DFT results

| Compound | System | Method | Remark | Result |
|---|---|---|---|---|
| ZrO2 with the monoclinic P21/c structure, Ga acceptors on 12.5% of the cation sublattice, O-site vacancies (3.12%) providing charge compensation | polar-phase (001) in-plane lattice, ε_∥ = 0%, this phase in its lowest-energy epitaxial orientation, single quasirandom Zr28Ga4O62 supercell | DFT-LDA | not checked against measurements | orientationally averaged static dielectric constant, clamped cell 19.5; clamped out-of-plane static dielectric constant with the long axis normal to the film and the 2-fold axis in-plane 16.5; ε_∞ (mean) 5.21; ε_min^S (static, smallest principal value) 16.4; intermediate principal value of the clamped static dielectric tensor 20.4; greatest principal value of the static relative permittivity tensor at zero strain change 21.6 |
| ZrO2 with the monoclinic P21/c structure, In acceptors on 6.25% of the cation sublattice, O-site vacancies (1.56%) providing charge compensation | polar-phase (111) in-plane lattice, ε_∥ = +2%, this phase in its lowest-energy epitaxial orientation, single quasirandom Zr30In2O63 supercell | DFT-LDA | not checked against measurements | orientationally averaged static dielectric constant, clamped cell 20.5; ε_⊥ at constant strain (long axis ≈55°, twofold axis ≈55° to the film normal, normal within the obtuse monoclinic angle) 20.9; ε_∞ (mean) 5.41; ε_min^S (static, smallest principal value) 17.8; intermediate principal value of the clamped static dielectric tensor 21.3; greatest principal value of the static relative permittivity tensor at zero strain change 22.4 |
| Hf0.5Zr0.5O2 with the monoclinic P21/c structure, Y acceptors on 18.8% of the cation sublattice, O-site vacancies (4.69%) providing charge compensation | zero pressure, one Hf13Zr13Y6O61 SQS | HSE | - | orientationally averaged static dielectric constant, clamped cell 17.3; ε_min^S (static, smallest principal value) 15.5; intermediate principal value of the clamped static dielectric tensor 17.8; greatest principal value of the static relative permittivity tensor at zero strain change 18.7 |
| ZrO2 with the monoclinic P21/c structure, Sc acceptors on 6.25% of the cation sublattice, O-site vacancies (1.56%) providing charge compensation | polar-phase (111) in-plane lattice, ε_∥ = 0%, this phase in its lowest-energy epitaxial orientation, single quasirandom Zr30Sc2O63 supercell | r2SCAN+rVV10 | not checked against measurements; the monoclinic phase is strongly distorted | orientationally averaged static dielectric constant, clamped cell 28.9; out-of-plane static dielectric constant at constant strain, long axis about 55° and twofold axis about 55° off the film normal, the normal lying in its acute angle 24.3; ε_∞ (mean) 4.84; ε_min^S (static, smallest principal value) 17.6; intermediate principal value of the clamped static dielectric tensor 25.5; greatest principal value of the static relative permittivity tensor at zero strain change 43.6 |